DFT results

Task: estimate the r2SCAN+rVV10 result for Hf0.5Zr0.5O2 in the tetragonal P42/nmc structure with Ba replacing 6.25% of the cations, charge-balanced by vacancies on 3.12% of the O sites (lattice-matched to the polar phase's (111) plane under +2% biaxial strain, own minimum-energy orientation, cation disorder from a single Hf15Zr15Ba2O62 SQS) (remark: the tetragonal cell is distorted, and is tetragonal only on average).
Answer: average bond length of Ba 2.599 Å and average bond length of Hf 2.127 Å

Q: What does PBEsol on HSE06 geometries give for the Ca_{Hf}–Ta_{Hf} complex in monoclinic HfO2 (space group P21/c) (charge 0, spin 1/2, about C1 symmetry, nucleus: Hf with 7 O at 2.02 to 2.36 Å, 2.04 Å from the atom with the most spin) (remark: this charge is never the stable one)?
A: The site spin magnetisation (Voronoi-cell integration) is -0.011 electrons.

Q: What does hybrid DFT (HSE06) give for B_{O} in zircon (ZrSiO4) (remark: a charge may not be stable)?
A: The E_ZPL (hole capture, initial charge +2) is 3.71 eV, the structural relaxation energy after a defect of charge +2 captures a hole is 1.88 eV, the average phonon energy for hole capture in charge state +2 is 78 meV, the lower-bound estimate of the Huang–Rhys parameter S for hole trapping in charge state +2 is 24.0, the crossing-point barrier for nonradiative multiphonon hole capture by the center in charge state +2 is 0.44 eV and the E_em (radiative h⁺ capture, initial charge +2) is 1.83 eV.

Q: What does PBE0-D3(BJ)//ωB97X-D3(BJ) give for gaseous Cu(Me-amd)2 (name: bis(N,N'-dimethylacetamidinato)copper) (remark: not checked against measurements; the double hybrid and the other functionals disagree)?
A: The adiabatic EA with rearrangement of the anion is 1.70 eV.

Q: What does RPBE on r2SCAN geometries give for Pt at an Ti site in a-Ru50Ti50 (averaged over sites) (remark: not checked against measurements; a learned potential made the glass; only 1 site gave a value; sites were chosen for an easy hop of the host's atom)?
A: The solute–vacancy binding energy for an adjacent Ti vacancy (positive = attraction) is 0.09 eV and the migration barrier into a neighboring Ti vacancy is 1.05 eV.

Q: What does r2SCAN ΔSCF give for Cd_{Te} in zinc blende CdTe (charge +2, atom: Te with 4 Cd at 2.77 to 2.88 Å, 4.7 Å from the defect) (remark: such values missed their lab check, which had only other elements)?
A: The Te 3d BE shift vs. pristine crystal is 0.57 eV, the initial-state term of ΔE_B(Te 3d) (defective minus perfect crystal) is 0.60 eV and the ΔE_B(Te 3d) due to final-state effects (vs. the pristine host) is -0.03 eV.

Task: estimate the hybrid DFT (HSE06) result for the Ge_{Al}–Zr_{Al} complex in alpha-Al2O3 (space group R-3c) (charge -1, spin 1/2, about C3 symmetry, nucleus: O with 3 Al at 1.82 to 1.92 Å and 1 Ge at 2.00 Å, 2.0 Å from the atom with the most spin, mean of 3 alike).
Answer: isotropic hyperfine parameter a for ¹⁷O -52.2 MHz, ¹⁷O dipolar hyperfine coupling T (A∥ = a_iso + 2T) -10.8 MHz, ¹⁷O NQCC -1.93 MHz, EFG asymmetry (V_xx − V_yy)/V_zz 0.89, site spin magnetisation (Voronoi-cell integration) 0.067 electrons and net s-electron spin within the atom's projector augmented-wave sphere 0.006 electrons

Task: estimate the harmonic transition-state theory on r2SCAN+rVV10//rev-vdW-DF2 result for CHOH_ads → COH_ads + H_ads on aluminum-terminated NiAl(100) (remark: the same calculation in rev-vdW-DF2 missed its lab check on barriers).
Answer: log10 of the rate constant of the forward reaction in s⁻¹ at 200 °C -0.7, log10 of the rate constant of the forward reaction in s⁻¹ at 300 °C 1.8, log10 of the rate constant of the forward reaction in s⁻¹ at 400 °C 3.6 and log₁₀(k_−1/s⁻¹), reverse step, per site with θ = 1 for each reacting adsorbate, T = 300 °C 3.5